DFT results

Calculations on IrW (#141) with DFT (PBEsol) yield a resistivity times mean free path, ρλ (in the basal plane) of 8.163 10⁻¹⁶ Ω m² and a resistivity times mean free path, ρλ (along c) of 5.684 10⁻¹⁶ Ω m². Calculations on ordered In₀.₅Ga₀.₅As₀.₇₅Sb₀.₂₅ (#156) (at 0.5 GPa) with GAM yield a calculated band gap of 0.00 eV.